DFT results

Crystal	Symmetry	Method	Result
U2ZnBa3O9	P-3m1	r²SCAN+U	magnitude of ms(U) with SOC 0.82 μ_B
CrHfSi	Pnma	DFT (r2SCAN)	magnitude of ms(Cr) with SOC 2.52 μ_B
NiBiSbO6	P4_2nm	r²SCAN+U	magnitude of ms(Ni) with SOC 1.71 μ_B
Th9PaO20	P-1	DFT (r2SCAN)	magnitude of ms(Pa) with SOC 0.67 μ_B; net spin magnetisation including spin-orbit coupling 0.91 μB per formula unit